Computed values

[DFT-PBEsol] ordered AlP0.75Sb0.25 [R3m]: V/N = 22.4 A^3/atom
[PET-MAD-S 1.6 (machine-learned potential)] ordered Sn2.5Ge0.5C2 [Imm2]: transverse acoustic velocity v_T in polycrystalline form = 3.105 km s⁻¹, Debye temperature derived from elastic moduli = 392.6 K
[DFT-r2SCAN] ordered In0.2Sc0.2Ga0.2Al0.4N [Cm]: V/N = 12.3 A^3/atom
[SOGGA] Al4Cu3Ni [P4/mmm]: V/N = 12.5 A^3/atom
[MS0] Au2InNi [P4/mmm]: V/N = 15.9 A^3/atom
[DFT-PBEsol] NbRu [Cmmm]: electronic density of states near the Fermi level (within about 0.2 eV) = 1.037 states/eV per atom, ⟨v_F⟩ = 4.096 10⁵ m/s, direction-averaged Drude plasma frequency = 6.168 eV, product of resistivity and electron mean free path, averaged over directions = 6.386 10⁻¹⁶ Ω m²
[GAM] Ba2La4O7S [R3m]: V/N = 22.3 A^3/atom
[DFT-r2SCAN] CaFe2HfO6 [R3] (remark: not the ground state): total magnetic moment per atom = 1.00 μ_B/atom